First-principles data

Calculations on Cd substituting for Tl in AgTlTe in Pnma (12.5% Cd) with r²SCAN yield an a-axis lattice constant of 8.918 Å, a b of 4.861 Å, a cell parameter along the c axis of 7.901 Å, an avg. dopant–NN distance (14 neighbors) of 3.560 Å and a volume change per atom of 0.149 %.